Formula; Symmetry; Case; Method; Remark; Result
Rh4Pt (001) surface; I4/m, No. 87; 7.6 Å thick film; DFT-HSE06; -; theoretical band gap Eg 0.00 eV
WMo2Si6 (001) surface; Fmmm, No. 69; 13.6 Å thick film; DFT-HSE06; -; work function 4.05 eV
NbVMo6; P4/mmm, No. 123; Zr atom occupying a Nb lattice site, 1/4 substitution; DFT-HSE06; -; average DOS within approximately ±0.4 eV of the Fermi level 0.443 states/eV per atom
Mn3Rh2Se8; C2/m; Fe substituting for Mn (site 1 of 2), 1 in 6; DFT-r2SCAN; not the ground state; "a 12.61 angstrom; b-axis lattice constant 7.269 angstrom; c lattice constant 6.464 angstrom; ⟨dNN⟩ (dopant site, 6-fold coordination) 2.614 angstrom; per-atom volume change ΔV/V0 -1.111 %"
Rb2CoSe2; Ibam, No. 72; -; r2SCAN+rVV10; not the ground state; largest single-site spin moment (m_max) 2.479 μ_B
Hf3NbAl8; R3m, No. 160; neutral Hf-site vacancy (next to 12 Al and 4 Hf), supercell of 48 atoms; DFT-r2SCAN; -; "mean radial displacement of the defect's first coordination shell (positive outward) 0.012 angstrom; maximum displacement of a host atom from its unrelaxed position 0.030 angstrom"
strontium mononitride (001) surface; C2/m, No. 12; 6.6 Å thick film; HISS; doubtful; theoretical band gap Eg 0.26 eV
TaSn2S6; C2/m, No. 12; nanosheet, 2 layers thick; HSE06+D3(BJ); -; theoretical band gap Eg 0.00 eV
Sc3TeSe; P21/m, No. 11; -; SevenNet-0 (machine-learned potential); -; average volume per atom 22.4 Å³/atom
ScZr8 (001) surface; I4/mmm, No. 139; 8.8 Å thick film; MVS; -; work function 3.68 eV
HfZrSeTe3; Cm, No. 8; As atom occupying a Te lattice site (site 2 of 3), 1/18 substitution; PET-OMAD-S (machine-learned potential); doubtful: it includes the strain energy of another functional's geometry; substitutional energy 0.73 eV
MnFeSi2; P4/mmm, No. 123; -; DFT-PBEsol; -; average DOS within approximately ±0.4 eV of the Fermi level 0.725 states/eV per atom
Zn3Al; R-3m; (11-20) surface, 8.4 Å film; DFT-r2SCAN; -; average DOS within approximately ±0.2 eV of the Fermi level 0.291 states/eV per atom
La3In4Ge; I4/mcm, No. 140; Sb atom occupying a Ge lattice site, 1/4 substitution; MS-PBEl; doubtful: it includes the strain energy of another functional's geometry; substitutional energy -0.93 eV
Ag9Cu; P4/mmm; -; DFT (LDA); -; average DOS within approximately ±0.2 eV of the Fermi level 0.278 states/eV per atom
orthorhombic copper germanium selenide; -; Bi atom occupying a Cu lattice site, 1/10 substitution; r2SCAN+D3(BJ)+SOC; doubtful: the average over energy may be far from the value at the Fermi level itself, and can even change the other way; average DOS within approximately ±0.4 eV of the Fermi level 0.222 states/eV per atom
Rb2Mg3GeP4; C222, No. 21; S atom occupying a P lattice site, 1/16 substitution; vdW-DF2; doubtful; theoretical widest band gap in the vicinity of the Fermi level 0.573 eV
LaYAgCu; P4mm; -; SevenNet-l3i5 (machine-learned potential); -; average volume per atom 24.2 Å³/atom
ZnIn2MnO6; R3; Ge substituting for In (site 1 of 2), 1 in 8; DFT-r2SCAN; -; "cell spin magnetic moment 13 μ_B; largest single-site spin moment (m_max) 2.945 μ_B"
Ti3Ir2NiGa3; P-62m; -; DFT-PBEsol; -; formation energy from the elements -0.77 eV atom⁻¹
Mn3Fe2Ge3; P63/mcm, No. 193; Al atom occupying a Ge lattice site, 1/12 substitution; DFT-HSE06; -; "average DOS within approximately ±0.4 eV of the Fermi level 0.269 states/eV per atom; degree of spin polarisation around EF -26.11 %; cell spin magnetic moment 59.87 μ_B; largest single-site spin moment (m_max) 3.708 μ_B"
strontium scandate; Cmcm, No. 63; K atom occupying a Sr lattice site, 1/6 substitution; DFT-PBEsol; -; "cell spin magnetic moment 0.994 μ_B; largest single-site spin moment (m_max) 0.114 μ_B"
Hg2Zn2STe3; Cm; neutral Zn-on-Hg antisite (next to 2 S and 2 Te), 32-atom cell; revPBE0; -; "theoretical widest band gap in the vicinity of the Fermi level 1.447 eV; theoretical energy gap between occupied and unoccupied states 1.447 eV"
rubidium copper trichloride; C2/c, No. 15; neutral Rb-site vacancy, supercell of 40 atoms; DFT-r2SCAN; -; "mean radial displacement of the defect's first coordination shell (positive outward) 0.035 angstrom; maximum displacement of a host atom from its unrelaxed position 0.348 angstrom"